{"compound": "CuMgO2", "space_group": "Cmme", "method": "r2SCAN meta-GGA", "largest atom-resolved magnetic moment [Bohr magnetons]": 0.55, "volume magnetization μ_0M [T]": 0.00, "energy of the lowest non-ferromagnetic order relative to the ferromagnetic state [meV per magnetic atom]": -99}
{"compound": "Al4SiO8", "space_group": "C2/m", "experiment": "Al4SiO8 (mullite, Pbam): bulk modulus 166.5 GPa (single crystal, 298 K, derived from single-crystal elastic constants, resonant ultrasound spectroscopy)", "method": "r2SCAN meta-GGA", "K_0 [GPa]": 204}
{"compound": "Zr3WN6", "space_group": "Iba2", "method": "DD-r2SCANH with spin-orbit coupling", "calculated VBM–CBM gap [eV]": 2.3}
{"compound": "BaMnS2", "space_group": "Pnma", "method": "Meep, on r2SCAN with the gap of HSE06", "ER of the wire-grid polarizer (WGP) at 193 nm [dB]": 36.1, "wire grid polarizer transmission (193 nm) [%]": 27}
{"compound": "Al6Ge5", "space_group": "R-3c", "method": "HSE06 hybrid DFT", "a-axis lattice thermal conductivity at 300 K (BTE, HSE06) [W/mK]": 6.09, "HSE06 phonon thermal conductivity in the b direction at 300 K from Boltzmann transport theory [W/mK]": 6.09, "c-axis κ_l at T = 300 K obtained by solving the BTE at the HSE06 level [W/mK]": 6.94, "thermal-conductivity-weighted median phonon mean free path at 300 K from HSE06 BTE calculations [nm]": 197.1, "average lattice thermal conductivity without isotope scattering at 300 K from the Boltzmann transport equation using HSE06 [W/mK]": 6.46, "Γ_4ph/Γ_total of heat-carrying modes (300 K, BTE, HSE06) [%]": 9.0}
{"compound": "Zn2Sn2Sb3P", "space_group": "C2", "method": "r2SCAN meta-GGA", "electron-phonon coupling strength calculated with r2SCAN at a hole concentration of 0.1 per atom": 0.37, "logarithmic average phonon frequency ω_log at 0.1 holes per atom in r2SCAN [meV]": 10.6, "r2SCAN-based critical temperature for superconductivity in anisotropic theory under p-type doping of 0.1 holes per atom [K]": 0.2, "r2SCAN superconducting transition temperature at a doping of 0.1 holes per atom [K]": 0.2}
{"compound": "Li4VO4F", "space_group": "P2_1", "method": "r2SCAN meta-GGA", "theoretical density [g cm⁻³]": 2.58, "decomposition energy ΔE_d (compound minus competing phases) [meV/atom]": 7, "cohesive energy [eV/atom]": 4.98}
{"compound": "WZnAl2", "space_group": "I4/mmm", "system": "wavelength: 633, thickness: 10", "method": "r2SCAN, from the optical spectrum", "Drude plasma energy ħω_p [eV]": 2.33}